First-principles data

Calculations on Y2MgIn2 (P4/mbm, #127) with r2SCAN meta-GGA yield a Drude plasma frequency of 3.57 eV, a square root of the mean-square Fermi velocity of 4.52 ×10⁵ m/s, a ρ0 × λ of 18.5 ×10⁻¹⁶ Ω m², a minimum unscreened plasma frequency of 3.52 eV, a maximum plasma energy ħω_p of 3.69 eV and a resistivity–mean free path product along the best axis of 15.8 ×10⁻¹⁶ Ω m².
With r2SCAN meta-GGA, we obtain for Mg2Hg (Pnma, #62) a Drude plasma frequency of 6.31 eV, a square root of the mean-square Fermi velocity of 9.66 ×10⁵ m/s, a ρ0 × λ of 12.9 ×10⁻¹⁶ Ω m², a minimum unscreened plasma frequency of 6.15 eV, a maximum plasma energy ħω_p of 6.41 eV and a resistivity–mean free path product along the best axis of 12.8 ×10⁻¹⁶ Ω m².